First-principles data

Crystal, Space group, System, Theory, Result
hexagonal MnS₂, P6₃mc, up-up-down-down antiferromagnetic order, r²SCAN+rVV10, net magnetic moment μ 0.00 μ_B/atom
trigonal Ta₂ReS₂Se₄, P3m1, -, r²SCAN+D3(BJ), "near-Fermi-level density of states (DOS, window half-width ≈ 0.2 eV) 0.686 states/eV per atom"